| formula | symmetry | method | average Lu-site bond length (6 nearest neighbors) [angstrom] |
|---|---|---|---|
| CaLu2TiP4 | P2/m, No. 10 | r²SCAN | 2.754 |